Computed values

compound  system  functional  remark  ground-state Bader charge of Cu [e]  Bader charge on Cu in the core-hole state, including the charge of the hole [e]
bare Cu(111) surface  surface Cu atom (bonded to 9 Cu, and to I of the adsorbate; level with the adsorbate-free surface's top heavy atom; one of 9 alike) beside reacted SiI4 (split into ISi (on Cu) and 3 × I (on Cu)), coverage = 1.14/nm2  r2SCAN on r2SCAN+rVV10 geometries  other products may be lower  0.07  0.57